Calculated properties

| Formula | Space group | Theory | Calculated smallest direct gap [eV] | expt. |
|---|---|---|---|---|
| KBiO2 | R-3m | PBEsol | 1.614 | - |
| tin(IV) oxide (SnO<sub>2</sub>) | P6<sub>2</sub>22, #180 | HSEsol | 3.698 | SnO2 (rutile, P42/mnm): band gap 3.5 eV |